First-principles data

With hybrid DFT (HSE06), we obtain for a (100) thin film of MoIr$_{8}$ (≈8-Å-thick layer, film plane {110} in the underlying cubic frame, outermost Ir exchanged for Pt) a density of electronic states g(E) within roughly 0.2 eV on either side of the Fermi level of 0.774 states/eV per atom. With DFT (r2SCAN), we obtain for the α2-trititanium aluminide(10-11) surface (10.1 Å thin film) an electron work function of 3.97 eV. With DFT (r2SCAN), we obtain for orthorhombic TaNb$_{2}$Mo$_{9}$ (Immm, orthorhombic) a formation energy from the elements of -0.10 eV/atom. Calculations on substitutional Zn on the Al site in C11b Cr$_{2}$Al (site fraction 1/9) with vdW-DF3-opt2 yield a density of electronic states g(E) within roughly 0.4 eV on either side of the Fermi level of 0.784 states/eV per atom. With DFT (r2SCAN), we obtain for BeCd4Se4S (I-4) a hole effective mass m$_{h}$* harmonically averaged over directions of 0.311 mₑ, a G$_{VRH}$ of 20.54 GPa, a modulus of elasticity (Hill average) of 55.16 GPa, an elastic constant C$_{11}$ of 79.85 GPa, an elastic constant C$_{12}$ of 43.67 GPa and an elastic constant C$_{13}$ of 50.34 GPa. Calculations on the orthorhombic MgPb$_{2}$SSe$_{2}$(010) surface (Imm2, orthorhombic) (11.8 Å thin film) with DFT (r2SCAN) yield an E$_{vac}$ − E$_{CBM}$ of 3.15 eV. With DFT-PBEsol, we obtain for the rhombohedral Sr$_{2}$NiCu(11-20) surface (R3m, rhombohedral) (4.2 Å thin film) a theoretical band-gap energy of 0.00 eV. With r²SCAN+D3(BJ), we obtain for the hexagonal MgZnGa(11-20) surface (P-6m2, hexagonal) (8.7 Å thin film) an electron work function of 4.26 eV. Calculations on substitutional N on the P site in triclinic In$_{3}$Al$_{3}$PAs$_{5}$ (P1, triclinic) (site fraction 1/4) with DFT (r2SCAN) yield an energy of substitution of 0.90 eV. Calculations on rhombohedral IrF$_{3}$ (iridium(III) fluoride) (R-3c, rhombohedral) with hybrid DFT (HSE06) yield a theoretical band-gap energy of 3.14 eV. Calculations on substitutional Ge on the In site in tetragonal InAlBi$_{2}$ (I-42d, tetragonal) (site fraction 1/8) with vdW-DF3-opt2 (remark: doubtful: it includes the strain energy of another functional's geometry) yield an energy of substitution of 0.65 eV. Calculations on monoclinic Cu$_{2}$Ga$_{4}$P$_{2}$SeS$_{3}$ (C2, monoclinic) with DFT-PBEsol yield a bulk modulus of 83 GPa. Calculations on a neutral vacancy on the S sublattice in tetragonal UPS (P4/nmm, tetragonal) (24-atom supercell) with PBEsol+D3(BJ)-ATM yield a density of electronic states g(E) within roughly 0.4 eV on either side of the Fermi level of 1.711 states/eV per atom, a spin polarization ratio near the Fermi energy of 58.27 %, a net spin magnetic moment per cell of 16.56 Bohr magnetons and a largest local spin magnetic moment μ$_{spin}$ of 1.782 Bohr magnetons. Calculations on the tetragonal Ir$_{8}$Pd(001) surface (I4/mmm, tetragonal) (3.8 Å thin film) with DFT-PBEsol yield a theoretical band-gap energy of 0.00 eV. Calculations on monoclinic WMo$_{3}$S$_{4}$Te$_{4}$ (Cm, monoclinic) with r²SCAN+D3(BJ) yield a unit-cell edge length a of 27.46 Å, a unit cell dimension b of 3.354 Å and a c-axis lattice parameter of 5.785 Å. With DFT-PBEsol, we obtain for tetragonal SrIn$_{4}$Ga$_{3}$ (P4/mmm, tetragonal) a density of electronic states g(E) within roughly 0.4 eV on either side of the Fermi level of 0.343 states/eV per atom. With hybrid DFT (HSE06), we obtain for a neutral Y interstitial in Y2Zn4GaAl3 (P-4m2) (30-atom cell) a density of electronic states g(E) within roughly 0.4 eV on either side of the Fermi level of 0.258 states/eV per atom. With DFT-PBEsol, we obtain for the tetragonal Ti$_{4}$Fe$_{5}$Ga(110) surface (P4/mmm, tetragonal) (8.2 Å thin film) a specific surface energy of 2.66 J m⁻². With r²SCAN+SOC, we obtain for the cubic AuZnGe(110) surface (F-43m, cubic) (6.4 Å thin film) an electron work function of 4.59 eV. Calculations on a neutral Sr-on-Ba antisite in hexagonal BaSrAu$_{4}$ (P6/mmm, hexagonal) (24-atom supercell) with WC yield a density of electronic states g(E) within roughly 0.4 eV on either side of the Fermi level of 0.341 states/eV per atom. Calculations on tetragonal Mn$_{4}$Al$_{13}$Si$_{4}$ (I-4m2, tetragonal) with r²SCAN+rVV10 yield a density of electronic states g(E) within roughly 0.4 eV on either side of the Fermi level of 0.391 states/eV per atom and a spin polarization ratio near the Fermi energy of 10.24 %. Calculations on a neutral vacancy on the Ni sublattice in monoclinic Ac$_{2}$MnNiO$_{6}$ (C2/m, monoclinic) (40-atom supercell) with hybrid DFT (HSE06) yield a theoretical electronic gap between occupied and empty levels of 0.000 eV, a net spin magnetic moment per cell of 16 Bohr magnetons and a largest local spin magnetic moment μ$_{spin}$ of 3.122 Bohr magnetons. Calculations on the tetragonal Au$_{3}$Cu$_{2}$(110) surface (I4/mmm, tetragonal) (4.0 Å thin film) with WC yield an electron work function of 5.05 eV. Calculations on the (11-20) surface of MoGeO2 (R-3m) (4.2 Å film) with DFT-PBEsol (remark: doubtful) yield a density of electronic states g(E) within roughly 0.2 eV on either side of the Fermi level of 0.491 states/eV per atom. With r²SCAN+D3(BJ), we obtain for substitutional Sr on the K site in monoclinic CsKO$_{2}$ (C2/c, monoclinic) (site fraction 1/8) (remark: doubtful) a net spin magnetic moment per cell of 0.111 Bohr magnetons and a largest local spin magnetic moment μ$_{spin}$ of 0.004 Bohr magnetons. With DFT (r2SCAN), we obtain for the monoclinic HfMoSb$_{4}$(010) surface (Cm, monoclinic) (5.4 Å thin film) a specific surface energy of 1.24 J m⁻². Calculations on substitutional F on the O site (next to 1 Rh) in trigonal Ba$_{3}$CaRh$_{2}$O$_{9}$ (P-3m1, trigonal) (site fraction 1/18) with DFT (r2SCAN) yield a density of electronic states g(E) within roughly 0.4 eV on either side of the Fermi level of 0.329 states/eV per atom, a spin polarization ratio near the Fermi energy of -85.73 %, a net spin magnetic moment per cell of 7 Bohr magnetons and a largest local spin magnetic moment μ$_{spin}$ of 0.949 Bohr magnetons. With WC, we obtain for the tetragonal Sc$_{2}$BiO$_{2}$(101) surface (I4/mmm, tetragonal) (3.5 Å thin film) a theoretical band-gap energy of 0.00 eV. Calculations on substitutional B on the N site (site 4 of 4) in trigonal Nb$_{5}$WC$_{2}$N$_{4}$ (P3m1, trigonal) (site fraction 1/16) with r²SCAN+SOC yield a density of electronic states g(E) within roughly 0.4 eV on either side of the Fermi level of 0.338 states/eV per atom. Calculations on the monoclinic Ba$_{2}$ThAg$_{2}$Se$_{5}$(010) surface (C2/m, monoclinic) (8.7 Å thin film) with DFT (r2SCAN) yield an E$_{vac}$ − E$_{CBM}$ of 3.11 eV. Calculations on substitutional Zr on the Gd site in monoclinic GdH$_{2}$O$_{2}$Cl (P2$_{1}$/m, monoclinic) (site fraction 1/4) with DD-PBE0 yield a net spin magnetic moment per cell of 22 Bohr magnetons and a largest local spin magnetic moment μ$_{spin}$ of 6.862 Bohr magnetons. With DFT (r2SCAN), we obtain for substitutional vanadium on the Si site in orthorhombic SiGeO$_{4}$ (Cmmm, orthorhombic) (site fraction 1/4) (remark: doubtful: it includes the strain energy of another functional's geometry) an energy of substitution of 0.71 eV.